Relaxed structures from a DFT study of C2H6 adsorbed on bare wurtzite ZnO(10-10)

They can include metastable forms and reference structures, such as a clean host or a free molecule. Learned potentials proposed many of the starting structures, and made any amorphous part.

A slab (C2H6O64Zn64), relaxed in r2SCAN+rVV10 with the first 64 atoms held:
136
Lattice="12.9027 0 0 0 10.3924 0 0 0 30" pbc="T T F"
O 1.611 1.972 5
O 4.837 1.972 5
O 8.062 1.972 5
O 11.288 1.972 5
O 1.611 7.168 5
O 4.837 7.168 5
O 8.062 7.168 5
O 11.288 7.168 5
Zn 1.607 0.163 5.344
Zn 4.833 0.163 5.344
Zn 8.059 0.163 5.344
Zn 11.284 0.163 5.344
Zn 1.607 5.359 5.344
Zn 4.833 5.359 5.344
Zn 8.059 5.359 5.344
Zn 11.284 5.359 5.344
Zn 3.224 2.578 5.815
Zn 6.45 2.578 5.815
Zn 9.675 2.578 5.815
Zn 12.901 2.578 5.815
Zn 3.224 7.774 5.815
Zn 6.45 7.774 5.815
Zn 9.675 7.774 5.815
Zn 12.901 7.774 5.815
O 3.22 4.541 5.964
O 6.446 4.541 5.964
O 9.671 4.541 5.964
O 12.897 4.541 5.964
O 3.22 9.737 5.964
O 6.446 9.737 5.964
O 9.671 9.737 5.964
O 12.897 9.737 5.964
O 0.003 1.941 7.765
O 3.228 1.941 7.765
O 6.454 1.941 7.765
O 9.68 1.941 7.765
O 0.003 7.137 7.765
O 3.228 7.137 7.765
O 6.454 7.137 7.765
O 9.68 7.137 7.765
Zn -0.001 5.179 7.878
Zn 3.225 5.179 7.878
Zn 6.45 5.179 7.878
Zn 9.676 5.179 7.878
Zn -0.001 10.376 7.878
Zn 3.225 10.376 7.878
Zn 6.45 10.376 7.878
Zn 9.676 10.376 7.878
Zn 1.616 2.556 8.675
Zn 4.841 2.556 8.675
Zn 8.067 2.556 8.675
Zn 11.293 2.556 8.675
Zn 1.616 7.752 8.675
Zn 4.841 7.752 8.675
Zn 8.067 7.752 8.675
Zn 11.293 7.752 8.675
O 1.612 4.53 8.758
O 4.838 4.53 8.758
O 8.064 4.53 8.758
O 11.289 4.53 8.758
O 1.612 9.726 8.758
O 4.838 9.726 8.758
O 8.064 9.726 8.758
O 11.289 9.726 8.758
O 1.616 1.933 10.558
O 4.841 1.931 10.558
O 8.065 1.933 10.56
O 11.288 1.932 10.558
Zn 1.613 5.156 10.639
Zn 4.839 5.158 10.641
Zn 8.066 5.156 10.642
Zn 11.289 5.158 10.639
O 1.616 7.127 10.556
O 4.835 7.131 10.563
O 8.069 7.13 10.562
O 11.293 7.13 10.559
Zn 1.616 10.35 10.639
Zn 4.838 10.348 10.642
Zn 8.063 10.35 10.641
Zn 11.287 10.349 10.64
Zn 0 2.575 11.435
Zn 3.228 2.579 11.438
Zn 6.452 2.583 11.438
Zn 9.677 2.583 11.439
Zn 0.007 7.783 11.442
Zn 6.452 7.776 11.438
Zn 9.685 7.776 11.448
O -0.001 4.533 11.546
Zn 3.218 7.777 11.453
O 0.001 9.741 11.545
O 3.226 4.538 11.552
O 6.452 4.541 11.554
O 9.679 4.541 11.557
O 3.226 9.735 11.554
O 6.451 9.735 11.554
O 9.675 9.735 11.551
O 12.901 1.941 13.349
O 0.009 7.143 13.334
O 3.226 1.939 13.352
O 6.451 1.946 13.352
O 9.679 1.948 13.353
O 3.22 7.144 13.362
O 6.455 7.142 13.354
O 9.684 7.142 13.363
Zn -0.001 5.183 13.477
Zn 3.227 5.18 13.493
Zn 6.452 5.178 13.502
Zn 9.68 5.178 13.504
Zn 0.003 10.363 13.49
Zn 3.216 10.363 13.502
Zn 6.448 10.373 13.5
Zn 9.679 10.373 13.495
Zn 1.612 2.76 13.958
Zn 4.836 2.764 13.966
Zn 8.064 2.764 13.967
Zn 11.293 2.768 13.966
Zn 11.304 7.94 14.005
Zn 4.838 7.96 13.965
Zn 8.069 7.965 13.967
Zn 1.609 7.934 14.06
O 1.609 4.568 14.31
O 4.837 4.572 14.319
O 8.066 4.572 14.322
O 11.298 4.577 14.328
O 1.607 9.766 14.329
O 4.835 9.768 14.321
O 8.064 9.773 14.318
O 11.289 9.767 14.308
H 1.408 6.513 15.703
H 12.235 8.187 16.104
H 11.947 6.42 16.28
C 1.102 7.034 16.626
C 12.501 7.282 16.667
H 1.67 7.959 16.754
H 1.417 6.343 17.41
H 12.156 7.464 17.686

A slab (C2H6O64Zn64), relaxed in r2SCAN+rVV10 with the first 64 atoms held:
136
Lattice="12.9027 0 0 0 10.3924 0 0 0 30" pbc="T T F"
O 1.611 1.972 5
O 4.837 1.972 5
O 8.062 1.972 5
O 11.288 1.972 5
O 1.611 7.168 5
O 4.837 7.168 5
O 8.062 7.168 5
O 11.288 7.168 5
Zn 1.607 0.163 5.344
Zn 4.833 0.163 5.344
Zn 8.059 0.163 5.344
Zn 11.284 0.163 5.344
Zn 1.607 5.359 5.344
Zn 4.833 5.359 5.344
Zn 8.059 5.359 5.344
Zn 11.284 5.359 5.344
Zn 3.224 2.578 5.815
Zn 6.45 2.578 5.815
Zn 9.675 2.578 5.815
Zn 12.901 2.578 5.815
Zn 3.224 7.774 5.815
Zn 6.45 7.774 5.815
Zn 9.675 7.774 5.815
Zn 12.901 7.774 5.815
O 3.22 4.541 5.964
O 6.446 4.541 5.964
O 9.671 4.541 5.964
O 12.897 4.541 5.964
O 3.22 9.737 5.964
O 6.446 9.737 5.964
O 9.671 9.737 5.964
O 12.897 9.737 5.964
O 0.003 1.941 7.765
O 3.228 1.941 7.765
O 6.454 1.941 7.765
O 9.68 1.941 7.765
O 0.003 7.137 7.765
O 3.228 7.137 7.765
O 6.454 7.137 7.765
O 9.68 7.137 7.765
Zn -0.001 5.179 7.878
Zn 3.225 5.179 7.878
Zn 6.45 5.179 7.878
Zn 9.676 5.179 7.878
Zn -0.001 10.376 7.878
Zn 3.225 10.376 7.878
Zn 6.45 10.376 7.878
Zn 9.676 10.376 7.878
Zn 1.616 2.556 8.675
Zn 4.841 2.556 8.675
Zn 8.067 2.556 8.675
Zn 11.293 2.556 8.675
Zn 1.616 7.752 8.675
Zn 4.841 7.752 8.675
Zn 8.067 7.752 8.675
Zn 11.293 7.752 8.675
O 1.612 4.53 8.758
O 4.838 4.53 8.758
O 8.064 4.53 8.758
O 11.289 4.53 8.758
O 1.612 9.726 8.758
O 4.838 9.726 8.758
O 8.064 9.726 8.758
O 11.289 9.726 8.758
O 1.613 1.931 10.556
O 4.839 1.934 10.558
O 8.063 1.934 10.562
O 11.297 1.935 10.563
Zn 1.611 5.154 10.64
Zn 4.843 5.152 10.641
Zn 8.068 5.153 10.641
Zn 11.293 5.152 10.642
O 1.613 7.128 10.558
O 4.844 7.128 10.558
O 8.067 7.129 10.56
O 11.291 7.127 10.559
Zn 1.614 10.352 10.639
Zn 4.841 10.354 10.639
Zn 8.065 10.352 10.642
Zn 11.291 10.354 10.641
Zn 3.223 2.586 11.442
Zn 6.447 2.58 11.448
Zn 9.68 2.58 11.438
Zn 0.001 7.776 11.439
Zn 3.229 7.77 11.435
Zn 6.455 7.779 11.439
Zn 9.68 7.779 11.438
Zn 0.011 2.58 11.453
O 3.226 4.544 11.544
O 3.228 9.729 11.545
O 0.002 4.538 11.555
O 6.456 4.538 11.55
O 9.68 4.538 11.554
O 0.001 9.734 11.552
O 6.451 9.737 11.556
O 9.678 9.737 11.554
O 3.222 1.946 13.333
O 3.231 7.136 13.349
O 0.011 1.947 13.364
O 6.448 1.945 13.363
O 9.678 1.945 13.354
O 0.003 7.134 13.352
O 6.453 7.143 13.353
O 9.681 7.141 13.352
Zn 0.013 5.166 13.503
Zn 3.226 5.166 13.49
Zn 6.452 5.175 13.495
Zn 9.684 5.177 13.5
Zn 0.002 10.375 13.494
Zn 3.23 10.378 13.476
Zn 6.452 10.374 13.504
Zn 9.679 10.373 13.502
Zn 4.829 2.741 14.01
Zn 8.064 2.768 13.967
Zn 11.294 2.763 13.966
Zn 1.617 7.955 13.958
Zn 4.839 7.963 13.965
Zn 8.068 7.959 13.967
Zn 11.296 7.96 13.966
Zn 1.623 2.739 14.057
O 1.622 4.569 14.33
O 4.842 4.57 14.306
O 8.068 4.576 14.318
O 11.296 4.571 14.321
O 1.62 9.763 14.31
O 4.833 9.772 14.327
O 8.065 9.767 14.322
O 11.295 9.768 14.32
H 1.871 1.318 15.712
H 3.965 2.967 16.109
H 4.248 1.192 16.232
C 2.202 1.81 16.642
C 3.708 2.047 16.652
H 1.644 2.735 16.805
H 1.902 1.1 17.415
H 4.079 2.203 17.667

A slab (C2H6O64Zn64), relaxed in r2SCAN+rVV10 with the first 64 atoms held:
136
Lattice="12.9027 0 0 0 10.3924 0 0 0 30" pbc="T T F"
O 1.611 1.972 5
O 4.837 1.972 5
O 8.062 1.972 5
O 11.288 1.972 5
O 1.611 7.168 5
O 4.837 7.168 5
O 8.062 7.168 5
O 11.288 7.168 5
Zn 1.607 0.163 5.344
Zn 4.833 0.163 5.344
Zn 8.059 0.163 5.344
Zn 11.284 0.163 5.344
Zn 1.607 5.359 5.344
Zn 4.833 5.359 5.344
Zn 8.059 5.359 5.344
Zn 11.284 5.359 5.344
Zn 3.224 2.578 5.815
Zn 6.45 2.578 5.815
Zn 9.675 2.578 5.815
Zn 12.901 2.578 5.815
Zn 3.224 7.774 5.815
Zn 6.45 7.774 5.815
Zn 9.675 7.774 5.815
Zn 12.901 7.774 5.815
O 3.22 4.541 5.964
O 6.446 4.541 5.964
O 9.671 4.541 5.964
O 12.897 4.541 5.964
O 3.22 9.737 5.964
O 6.446 9.737 5.964
O 9.671 9.737 5.964
O 12.897 9.737 5.964
O 0.003 1.941 7.765
O 3.228 1.941 7.765
O 6.454 1.941 7.765
O 9.68 1.941 7.765
O 0.003 7.137 7.765
O 3.228 7.137 7.765
O 6.454 7.137 7.765
O 9.68 7.137 7.765
Zn -0.001 5.179 7.878
Zn 3.225 5.179 7.878
Zn 6.45 5.179 7.878
Zn 9.676 5.179 7.878
Zn -0.001 10.376 7.878
Zn 3.225 10.376 7.878
Zn 6.45 10.376 7.878
Zn 9.676 10.376 7.878
Zn 1.616 2.556 8.675
Zn 4.841 2.556 8.675
Zn 8.067 2.556 8.675
Zn 11.293 2.556 8.675
Zn 1.616 7.752 8.675
Zn 4.841 7.752 8.675
Zn 8.067 7.752 8.675
Zn 11.293 7.752 8.675
O 1.612 4.53 8.758
O 4.838 4.53 8.758
O 8.064 4.53 8.758
O 11.289 4.53 8.758
O 1.612 9.726 8.758
O 4.838 9.726 8.758
O 8.064 9.726 8.758
O 11.289 9.726 8.758
O 1.61 1.934 10.562
O 4.843 1.935 10.562
O 8.063 1.931 10.555
O 11.288 1.935 10.559
Zn 1.615 5.154 10.641
Zn 4.84 5.152 10.642
Zn 8.062 5.154 10.64
Zn 11.293 5.153 10.64
O 1.614 7.129 10.56
O 4.839 7.128 10.559
O 8.064 7.129 10.558
O 11.294 7.128 10.558
Zn 1.612 10.352 10.642
Zn 4.839 10.354 10.641
Zn 8.064 10.352 10.639
Zn 11.291 10.355 10.639
Zn 3.227 2.581 11.438
Zn 9.672 2.587 11.443
Zn 12.897 2.581 11.447
Zn 0.002 7.78 11.439
Zn 3.227 7.78 11.438
Zn 6.451 7.776 11.438
Zn 9.68 7.772 11.435
Zn 6.461 2.582 11.452
O 9.677 4.545 11.545
O 9.678 9.73 11.547
O 0.003 4.539 11.551
O 3.227 4.539 11.554
O 6.452 4.54 11.553
O 3.226 9.738 11.554
O 6.452 9.734 11.552
O 12.901 9.738 11.557
O 9.668 1.949 13.336
O 9.681 7.138 13.349
O 3.223 1.947 13.354
O 6.457 1.948 13.36
O 12.897 1.947 13.363
O -0.001 7.145 13.353
O 3.228 7.143 13.352
O 6.452 7.137 13.351
Zn 3.231 5.178 13.5
Zn 6.462 5.168 13.501
Zn 9.675 5.168 13.49
Zn 12.901 5.178 13.496
Zn 3.226 10.375 13.502
Zn 6.451 10.377 13.492
Zn 9.678 10.381 13.479
Zn 12.901 10.376 13.504
Zn 11.277 2.747 14.002
Zn 1.61 2.77 13.967
Zn 4.84 2.765 13.965
Zn 1.614 7.961 13.967
Zn 4.843 7.962 13.966
Zn 8.067 7.957 13.959
Zn 11.288 7.967 13.966
Zn 8.067 2.74 14.061
O 1.614 4.579 14.318
O 4.843 4.573 14.321
O 8.071 4.573 14.328
O 11.291 4.572 14.309
O 1.612 9.769 14.321
O 4.841 9.77 14.32
O 8.068 9.766 14.312
O 11.282 9.775 14.328
H 8.218 1.325 15.705
H 10.274 3.019 16.106
H 10.569 1.263 16.339
C 8.499 1.87 16.622
C 10 2.131 16.689
H 7.922 2.793 16.718
H 8.172 1.194 17.415
H 10.32 2.344 17.71
